Simulation summary

With r2SCAN+rVV10, we obtain for the (100) face of AgCu2Ni in I4/mmm (t_film = 9.3 Å) a work function Φ of 4.68 eV.
Calculations on Ni at the Au position (Ni_Au) (14-fold site) in Au3CaY2 in P4/mmm (substituted fraction x = 1/12) with hybrid DFT (HSE06) yield an energy of substitution of 1.32 eV.
With r2SCAN+D3(BJ), we obtain for the neutral S vacancy (V_S) (site 5 of 7) in Mo4S7Se in P3m1 (36-atom supercell) a theoretical largest gap near EF of 0.291 eV and a theoretical E_LUMO − E_HOMO of 0.291 eV.
With DFT (r2SCAN), we obtain for K4AuCuP2 in C2/m an E_f of -0.52 eV atom⁻¹.
With PET-OMat-S (machine-learned potential), we obtain for V substituting for In (site 2 of 2) in InSb-IV in Cmcm (1 in 12) an energy of substitution of 1.03 eV.
Calculations on Co3Fe6MnNi6 in I4mm with DFT (PBEsol) yield an E_f of 0.03 eV atom⁻¹.
Calculations on Zr at the Ti position (Zr_Ti) in C2Ge2Nb3Ti in P3m1 (substituted fraction x = 1/4) with optB88-vdW yield a DOS within ~0.4 eV of EF of 0.469 states/eV per atom.
Calculations on the (010) face of HfIn2 in Cmmm (t_film = 13.5 Å) with rMS-RPBEl yield a work function Φ of 3.74 eV.